DFT results

Crystal, Space group, Case, Method, Remark, Result
SiH2Br2(a) → SiHBr2(a) + H(a) step on the C49-TiSi2(021) slab terminated by Si (bulk cell with a < c < b), -, -, rev-vdW-DF2, DFT didn't follow the whole path, "length of the breaking Si-H bond in the transition state 1.54 Å; magnitude of the imaginary vibrational wavenumber at the saddle point, slab kept rigid 19 cm-1; net Bader charge of the adsorbate at the transition state -0.12 e; zero-point vibrational energy correction to the forward reaction barrier -0.03 eV"
N on O's site in amorphous In-Zn oxide (In:Zn = 1:2), -, "at an O site originally bonded to Zn at 2.00 Å, In at 2.08 Å, Zn at 2.09 Å, In at 2.09 Å", HSE06 (relaxed in HSE06), "a learned potential made the glass; not checked against measurements, and a related check on crystals missed; one site in one model; may include the glass's own relaxation; includes a lasting rearrangement of the glass", Ec − ε(+1/0) 0.07 eV; Ec − ε(0/-1) 0.64 eV; ε(+1/0) − Ev 2.07 eV; ε(0/-1) − Ev 1.49 eV
wurtzite gallium mononitride, P63mc, "native gallium interstitial (Ga(i)), total magnetic moment 0 μB for q = +3 and 1 μB for q = +2", HSE06, "from an extrapolated curve; such barriers missed their lab check, and real ones can be far lower", "ΔEb for electron capture, q = +3 (classical, from potential energy curves along the configuration coordinate) 0.05 eV; Marcus-theory energy barrier to electron capture, initial charge +3 0.05 eV; non-radiative hole-capture barrier by Marcus theory, starting from charge state +2 0.44 eV"
freestanding (112)-oriented tetragonal HfO2 (P42/nmc) thin film with a thickness of 16 cation layers, -, "Miller indices referred to a 3.6 × 3.6 × 5.2 Å cell, clean surface, symmetry-constrained", PBEsol on r2SCAN+rVV10 geometries, not checked against measurements, "bulk energy difference ΔE, parent phase minus monoclinic (P21/c) phase 134.8 meV per cation"
bare W(110) versus amorphous SiO2 with 4.1 OH per nm², -, "initial uptake of (cyclopentadienyl)tris(dimethylamido)hafnium after the inhibitor thiophene (100 Pa; a full layer wherever it stays), precursor at 10 Pa", transition-state theory on optB88-vdW//r2SCAN+rVV10 (no better than guessing on published processes), "r2SCAN+rVV10 missed its lab check on sticking probabilities; first steps on ideal surfaces, not a film's selectivity; one patch of a glass that a learned potential made; the slab has a lower form; this approach missed its lab check on selectivity; uptake on W(110) is rough", log10(R_W(110)/R_SiO2) for uptake at 150 °C -10.4; log10(R_W(110)/R_SiO2) for uptake at 250 °C -10.6; log10(R_W(110)/R_SiO2) for uptake at 350 °C -10.6
the gas-phase reaction Bi(NEt2)3 → Bi(NHEt)(NEt2)2 + C2H4, -, -, PBE0-D3(BJ), not checked against measurements, "single-step enthalpy barrier at 298 K 239.2 kJ mol⁻¹; ΔS^‡ for one step at 298 K, 1 bar -10 J/(mol K)"
α-cristobalite SiO2(101) with 4.9 single silanols per nm², -, "O atom (in C6H17HfN2O2; bonded to H, O and Hf; donating an H bond to O) of the adsorbed product of the step O-Hf(NEtMe)3* + H2O2 → O-Hf(NEtMe)2(OOH)* + HNEtMe (earlier: Hf(NEtMe)4 binds at O-H and loses NEtMe as HNEtMe), coverage 0.61 per nm²", HSE06 ΔSCF on r2SCAN+rVV10 geometries, "not checked against measurements; the product may have lower forms; less sure, as electrons probably drifted into a level that the hole pulls down", O 1s core-level shift (CLS) referenced to the O with H and O as bonded neighbors in isolated gas-phase H2O2 -1.71 eV
Al in place of one Mo atom 4.4 Å below the Mo(110) surface, -, -, rev-vdW-DF2, -, z(Al) − z(top atoms of clean surface) -4.40 Å; shift of Al from its lattice site 0.03 Å; nearest-neighbor Al–Mo distance 2.74 Å; Bader charge of the aluminum atom 0.96 e; maximal displacement magnitude among host atoms 0.05 Å
gaseous Ru(C4H6)(CO)2, -, name: (butadiene)dicarbonylruthenium, r2SCAN-D4//ωB97X-D3(BJ), not checked against measurements, vertical IE 8.17 eV; IE_ad 7.31 eV; vertical electron affinity 1.05 eV; EA_ad 1.43 eV; anion VDE 1.62 eV
gaseous HfCl3(O2CH)⁺, -, "doublet, cation of: trichloro(formato)hafnium", ωB97X-D3(BJ), -, maximum Hirshfeld spin population on a single Cl atom 0.50; Hirshfeld spin population on the formato ligand 0.00
an isolated pair of neutral Zn and I atoms, -, "lowest electronic state found, head-on collision, by centre-of-mass energy", scalar-relativistic PBE0, not checked against measurements, apsis of the collision at 1000 eV 0.644 Å; apsis of the collision at 3000 eV 0.4603 Å
Ruddlesden-Popper Sr3Ti2O7 in which La occupies 2 of the Sr sites and Al occupies 2 of the Ti sites in each 2-formula-unit cell, -, "lowest arrangement found, stress-free, space group Cmcm, the ideal Ruddlesden-Popper cell's axes a ≤ b", r2SCAN+rVV10, this method missed its lab check, soft TO mode frequency for E ∥ a 165 cm-1; soft-mode frequency along the b axis 165 cm-1; c-axis soft-mode frequency 207 cm-1; proportion of the ionic dielectric response along a arising from the soft phonon 0.28; soft-mode share of the b-axis lattice permittivity 0.28; fractional soft-mode contribution to ε_ion along c 0.47
Mo in place of one Ir atom in the top plane of the Ir(111) surface, -, -, rev-vdW-DF2, this method missed its lab check on pure metals, "reaction energy ΔE for host + Mo(s) → Mo-substituted host + Ir(s) -0.85 eV; E_seg (vs. equivalent site 4.4 Å deep, negative when this site is preferred) 0.42 eV"
"Ge-H bond breaking in Ge(OH)3-H (etch species: OH⁻, solvent: water)", -, "explicit solvation by 3 further H2O, 1 mol dm⁻³ etchant, by an associative mechanism", PBE0-D3(BJ)/SMD//B3LYP-D4, this method missed its lab check, G(product complex) − G(separated reactants) at 25 °C -7.9 kJ mol⁻¹
scandium trialuminide (Al3Sc), Pm-3m, "substrate-free layer, 1.02 nm thick, parallel to the (100) plane, ordered array of 6 fluorine adatoms per nm² on the upper face of 5 atomic layers ending in aluminum on both sides", PBEsol on rescaled r2SCAN geometries, this method missed its lab check on elements' work functions, WF (avg. of top and bottom faces) 4.23 eV
tetragonal SnO2 (P42/mnm) with 6.25% of the Sn atoms replaced by W (1.7×10²¹ cm⁻³), -, "periodically repeated neutral dopants, lattice constants fixed at the undoped r2SCAN values, no SOC", TASK on r2SCAN geometries, "not checked against measurements; dopant states pin the Fermi level, so the carrier count is an estimate", Fermi level position above the CBM 0.633 eV
Si on W's site in amorphous WN, -, mean over sites, RPBE on r2SCAN geometries, not checked against measurements; a learned potential made the glass; some hops don't start from their lowest state; some hops differ from the host atom's; sites were chosen for an easy hop of the host's atom, attractive interaction energy with a neighbouring W vacancy (negative if repulsive) 0.12 eV; vacancy-hop activation energy relative to W self-diffusion (migration barrier difference minus binding energy) -1.04 eV
"reconstructed bare β-Ga2O3(010) after substitution of F for O (10.2 O sites per nm², 2 F per site)", -, surface unit cell of 1.37 nm², RPBE//r2SCAN+rVV10, "a rebuilt layer, which a real surface needn't reach", "ΔV_vac relative to the unmodified surface, referenced to the bulk-like potential in the slab interior 0.82 eV"
4H-carborundum, P63mc, "boron–aluminum defect pair (B(Si)–Al(Si)), 4H polytype, charge state -1, point group Cs", r²SCAN, -, ⟨d(B–C)⟩ over 3 C neighbors of the defect B 1.644 Å; total magnetic moment (spin contribution) 1 μB
an O vacancy in a stack of amorphous ZrO2 between TiN(001) electrodes, -, "6.0 Å from the electrode's outer plane at interface 1, in the amorphous ZrO2, at a site bonded to 3 Zr, 8.6×10¹³ per cm²", LAK, one site in one model; only metastable here, defect-induced gain in Bader electrons of the electrode 0.66
a-GaZnO (Ga:Zn = 1:5), -, "Zn atom (bonded to 4 O; 3.94 Å from the defect) at interstitial H (charge -1; as H on metal; nearest metals Zn at 1.6 Å, Zn at 1.7 Å, Zn at 2.2 Å, Zn at 2.8 Å and Zn at 3.2 Å)", LAK on r2SCAN geometries, such values missed their lab check; a learned potential made the glass; usually not the lowest form at this charge; includes a lasting rearrangement of the glass, ⁶⁷Zn quadrupole coupling C_Q (eQV_zz/h) 13.8 MHz
(2×1)-reconstructed Si(100) surface with each dimer atom capped by one H, -, "Cl atom (bonded to Si of the surface) of reacted SOCl2 (split into ClOS (on Si) and Cl (on Si)), coverage = 0.85/nm2", r2SCAN ΔSCF on r2SCAN+rVV10 geometries, "its lab check passed, but had no case like this; other products may be lower", "Cl 2p3/2 binding energy (referenced to the vacuum level of the adsorbate-free surface, calibrated to one measured line) 203.99 eV"
β-trisilicon tetranitride, P63/m, "zinc atom occupying a silicon lattice site (Zn(Si)), charge -1, spin 1/2, about Cs symmetry, nucleus: Zn with 4 N at 1.91 to 1.99 Å, part of the defect, 1.99 Å from the atom with the most spin", HSE06, the isotropic part lacks core polarization, isotropic hyperfine coupling constant of ⁶⁷Zn -12.8 MHz; Zn-67 anisotropic HFCC A_dip (A∥ = A_iso + 2A_dip) -1.83 MHz
"V_O defect in amorphous In-Ga-Zn oxide, In/Ga/Zn = 2/3/1", -, "174-atom cell, configuration 4", HISS + transition-state theory with r2SCAN prefactors, a learned potential made the glass; not checked against measurements; the highest saddle's energy is only estimated; corrected for the glass's own relaxation, log10 diffusion coefficient (cm²/s) of the defect with charge +2 at T = 100 °C -17.8; log10 diffusion coefficient (cm²/s) of the defect with charge +2 at T = 200 °C -14.1; log10 diffusion coefficient (cm²/s) of the defect with charge +2 at T = 300 °C -11.7; log10 diffusion coefficient (cm²/s) of the defect with charge +2 at T = 400 °C -10.0